DFT results

DD-PBE0 on HSE06 geometries predicts that the (v(Ga)–F(N)) defect complex in α-GaN (charge +1, spin 1, about Cs symmetry, nucleus: Ga with 4 N at 1.88 to 1.99 Å, 3.29 Å from the atom with the most spin, mean of 2 alike) (remark: the ground state is unsure) has a ⁶⁹Ga quadrupole coupling constant of -21.9 MHz and a net spin within the atom's Voronoi cell of -0.002 electrons.